{"compound": "PtPd6Au2", "space_group": "C2/m", "system": "(001) surface, 15.8 Å film", "method": "r²SCAN", "vacuum work function [eV]": 5.15}
{"compound": "CrFe2Rh", "space_group": "I4/mmm", "system": "(100) surface, 3.6 Å film", "method": "GGA-PBEsol", "vacuum work function [eV]": 4.66}
{"compound": "Ba2Sr2Zn", "system": "(001) film, about 13 Å thick (on the ordered crystal's own axes), with Eu for the outermost Sr", "method": "HSE12s", "vacuum work function [eV]": 2.49}
{"compound": "FePdNi4 (100)", "space_group": "C2/m", "system": "15.1 Å film", "method": "optPBE-vdW", "vacuum work function [eV]": 4.75}
{"compound": "Co8Al (101)", "space_group": "I4/mmm", "system": "9.4 Å film", "method": "GGA-PBEsol", "vacuum work function [eV]": 4.49}
{"compound": "CaAgGe2 (010)", "space_group": "Pnma", "system": "10.8 Å film", "method": "r2SCAN+SOC", "vacuum work function [eV]": 3.75}
{"compound": "CaRhBi (100)", "space_group": "Pnma", "system": "14.6 Å film", "method": "r²SCAN", "vacuum work function [eV]": 4.05}
{"compound": "Ag7Al (100)", "space_group": "I4/mmm", "system": "6.1 Å film", "method": "DFT-LDA", "vacuum work function [eV]": 4.49}
{"compound": "Y2ZnAl (110)", "space_group": "P4/mmm", "system": "5.0 Å film", "method": "r²SCAN", "vacuum work function [eV]": 3.36}
{"compound": "BaNiSi (100)", "space_group": "P4/nmm", "system": "6.0 Å film", "method": "TM", "vacuum work function [eV]": 2.70}
{"compound": "Ni3Cu4 (100)", "space_group": "C2/m", "system": "12.3 Å film", "method": "BEEF-vdW", "vacuum work function [eV]": 4.83}
{"compound": "Au3Ge2", "space_group": "P-1", "system": "(100) surface, 9.8 Å film", "method": "GGA-PBEsol", "vacuum work function [eV]": 4.65}
{"compound": "Mn3N", "space_group": "P-6m2", "system": "(11-20) surface, 7.7 Å film", "method": "r²SCAN", "remark": "doubtful", "vacuum work function [eV]": 3.70}
{"compound": "Ir4Ni (10-11)", "space_group": "R-3m", "system": "4.6 Å film", "method": "GGA-PBEsol", "vacuum work function [eV]": 5.44}
{"compound": "Sr6SiSn2 (10-10)", "space_group": "P-62m", "system": "22.4 Å film", "method": "r²SCAN", "vacuum work function [eV]": 2.24}
{"compound": "NiCu8Ga6 (0001)", "space_group": "R-3", "system": "9.9 Å film", "method": "GGA-PBEsol", "vacuum work function [eV]": 4.27}
{"compound": "titanium monosilicide (TiSi)", "space_group": "Cmmm", "system": "(010) face, 8.3 Å film", "method": "GGA-PBEsol", "vacuum work function [eV]": 3.65}
{"compound": "CoIn2", "system": "(101)-oriented slab, about 8 Å thick", "method": "DFT-LDA", "vacuum work function [eV]": 4.58}
{"compound": "BaPdSn", "space_group": "P213", "system": "(001) surface, 10.6 Å film", "method": "MS-PBEl", "vacuum work function [eV]": 3.09}
{"compound": "Ir2Co (100)", "space_group": "C2/m", "system": "18.6 Å film", "method": "HSE", "vacuum work function [eV]": 4.95}
{"compound": "CaAuIn2 (010)", "space_group": "Cmcm", "system": "10.8 Å film", "method": "HISS+SOC", "vacuum work function [eV]": 3.27}
{"compound": "MgSc2Au4In (11-20)", "space_group": "R-3m", "system": "7.0 Å film", "method": "r2SCAN+SOC", "vacuum work function [eV]": 4.07}
{"compound": "AuSn (100)", "space_group": "Pnma", "system": "13.0 Å film", "method": "r²SCAN", "vacuum work function [eV]": 4.49}
{"compound": "Ba8Pt3Pd2 (110)", "space_group": "C2/m", "system": "22.9 Å film", "method": "BEEF-vdW", "remark": "doubtful: the differences between the cells may be largely numerical noise or rounding", "vacuum work function [eV]": 2.53}
{"compound": "Nb2Ni7 (001)", "space_group": "C2/m", "system": "11.7 Å film", "method": "HSE", "vacuum work function [eV]": 4.97}
{"compound": "Mn2ZnC", "space_group": "R-3m", "system": "(11-20) surface, 5.6 Å film", "method": "HISS", "remark": "doubtful", "vacuum work function [eV]": 4.08}
{"compound": "AuAg4Al (010)", "space_group": "Cmmm", "system": "18.8 Å film", "method": "GGA-PBEsol", "remark": "doubtful: the k-mesh, or the interpolation on it, may be too coarse", "vacuum work function [eV]": 4.48}
{"compound": "MnZn2N3 (110)", "space_group": "Cmc2_1", "system": "9.4 Å film", "method": "WC", "remark": "not the ground state", "vacuum work function [eV]": 4.17}
{"compound": "YSc2Ni3", "system": "(110)-oriented slab, about 9 Å thick", "method": "r²SCAN", "vacuum work function [eV]": 3.33}
{"compound": "WPd4 (10-11)", "space_group": "R-3m", "system": "7.1 Å film", "method": "r²SCAN", "vacuum work function [eV]": 4.81}
{"compound": "Sn5BiSe6 (010)", "space_group": "C2/m", "system": "18.6 Å film", "method": "vdW-DF-C09", "vacuum work function [eV]": 3.83}
{"compound": "Hf3RhS6 (11-20)", "space_group": "R-3", "system": "9.1 Å film", "method": "HSE", "vacuum work function [eV]": 4.94}